Computed values

compound; case; theory; remark; transition level above valence band of amorphous In2O3 (+1/0) [eV]
O vacancy decorated with NH near the interface of amorphous HfO₂ on amorphous In₂O₃; within non-crystalline In₂O₃, 1.3 Å from interface no. 1; HISS; "one site in one model; a metastable level in HSE06; the same calculation in HSE06 missed its lab check"; 1.87